{"compound": "cuprite Cu2O", "method": "HSEsol", "computed E_gap [eV]": 2.08, "lab value": "band gap = 2.17 eV"}
{"compound": "MnNiZn2Te4", "space_group": "No. 25", "system": "+2% isotropic strain within the (001) plane", "method": "DFT-PBE", "remark": "doubtful", "maximum atom-resolved spin moment [μ_B]": 4.058, "strain-induced change in total energy [meV atom⁻¹]": 2.917, "mean in-plane stress σ_∥ (positive = tensile) [GPa]": 0.850}
{"compound": "V2CO", "space_group": "No. 166", "system": "at p = 3 GPa", "method": "DFT-PBE", "electronic DOS g(E_F) [states/eV per atom]": 0.505, "mean Fermi speed [10⁵ m/s]": 4.292}
{"compound": "HfPtS2Te2", "system": "freestanding sheet, uniaxial strain of +3% in the sheet plane, transverse to the shortest primitive vector, no Poisson relaxation", "method": "optB86b-vdW", "remark": "doubtful", "density of electronic states g(E) within roughly 0.2 eV on either side of the Fermi level [states/eV per atom]": 0.215}